Calculated properties

compound	space group	system	functional	remark	result
ZnB₂CrO₆	#148	-	DFT-HSE06	-	density of states within about 0.4 eV of the Fermi level 0.000 states/eV per atom; largest spin moment on one atom 1.857 μB
Cd₅SeTe₄	#119	Bi(Te) center (site 2 of 2), 1 out of 12	DFT-HSE06	doubtful: it includes the strain energy of another functional's geometry	substitution energy 2.42 eV
InGaSe₃	#36	2D form, 1L	rVV10	-	cleavage energy 0.34 J/m2
Na₅AuBr₄	#12	-	DFT-HSE06	-	density 3.863 g/cm³; mean distance to the nearest neighbour 2.982 Å; lattice constant a 14.16 Å; lattice constant b 4.219 Å; lattice constant c 10.45 Å; β of the conventional cell 119.6 °
Ca₂YAg(110) surface	#99	d_slab = 10.3 Å	MGGAC	-	work function 2.97 eV
Hf₂Al₂Si₂C₅	#160	Si(Al)× center (3-fold site), 44-atom simulation cell	DFT-HSE06	-	density of states within about 0.4 eV of the Fermi level 0.151 states/eV per atom
WSTe	P-6m2	neutral S-on-W antisite (next to 6 S), 24-atom cell, from the pure elements	HSE06+D3(BJ)	doubtful: it includes the strain energy of another functional's geometry	defect formation energy 4.91 eV
Sc₂Te₃(10-10) surface	#148	d_slab = 8.1 Å	DFT-HSE06	-	mean distance to the nearest neighbour 2.766 Å; distance between the film's outermost nuclei 7.113 Å; shortest distance between two atoms 2.680 Å
In₄Cu₄BiSb₃	#215	-	DFT-PBEsol	doubtful	density of states within about 0.4 eV of the Fermi level 0.483 states/eV per atom
CaMo2Ge2C	P4/mmm	N substituting for C, 1 in 4	DFT-r2SCAN	-	substitution energy -1.11 eV
SrIrRh₂Ga₄	#166	Ir(Ga)× center (13-fold site), 32-atom simulation cell	r²SCAN+D3(BJ)+SOC	-	density of states within about 0.4 eV of the Fermi level 0.493 states/eV per atom
In₂SeS	#44	Hᵢ× center, 32-atom supercell, referenced to the pure elements	r²SCAN+D3(BJ)	-	defect formation energy 1.61 eV